trigonal SnPt₄Se₁₀ (P3̄m1), Ptᵢ⁰ defect, relative to the pure elements, supercell of 45 atoms; r2SCAN+D3(BJ); formation energy: 1.37 eV
orthorhombic Y₂Co₂Ga (Cmmm), (100)-oriented surface, 5.6 Å thin film; PBEsol+DMFT; largest lasting moment of a d shell in the paramagnet: 0.557 μB; largest instantaneous moment of a d shell: 1.480 μB; mass enhancement of the quasiparticles: 1.587
orthorhombic HfNiP (Pnma), (010)-oriented surface, 7.3 Å thin film; TM; work function: 4.18 eV
cubic AuInSb (F4̄3m), Sb_Au⁰ defect, relative to the pure elements, supercell of 48 atoms; DFT-PBEsol (remark: doubtful); formation energy: 0.84 eV